Calculated properties

LaPr4Ga (space group P4/mmm)
functional: r2SCAN meta-GGA
remark: 4f moments left out
largest atomic moment: 0.24 μB
magnetisation: 0.00 T
size of the spin polarisation at Fermi level: 0.00 %

TiRuTe (space group F-43m)
functional: r2SCAN meta-GGA
density: 8.08 g/cm³
cohesive energy: 5.10 eV/atom